Calculated properties

thermal ALD of NiSi on Ni/Si-terminated NiSi(010) (axes b < a < c) from NiCp2, then SiCl4, then H2, doses: 10 Pa for 2 s then 100 Pa for 10 s then 100 Pa for 10 s, with 5 s purges by a mean-field microkinetic model on r2SCAN+rVV10//rev-vdW-DF2 (worse than guessing on published processes) (remark: this model missed its lab check; growth from the precursor alone may be false; the model has no sink for the precursor's carbon, so any that stays limits growth; saturation is unsure, as dense layers rebuild the surface; no growth of NiSi, with solid SiC favoured; that may be false, as this functional puts deposition too far uphill; not yet steady; a gap in growth may be false, as a full layer can jam in the model) -> net GPC (Ni, 300 °C) 0.021 atoms/nm², net GPC (Si, 300 °C) 0.037 atoms/nm²
thermal ALD of Ni on Ni(111) from Ni(EtCp)2, then H2, doses: 10 Pa for 2 s then 100 Pa for 10 s, with 5 s purges by a mean-field microkinetic model on rev-vdW-DF2 (worse than guessing on published processes) (remark: this model missed its lab check; the model has no sink for the precursor's carbon, so any that stays limits growth; no growth of Ni; that may be false, as this functional puts deposition too far uphill) -> net GPC (Ni, 200 °C) 0.00 atoms/nm²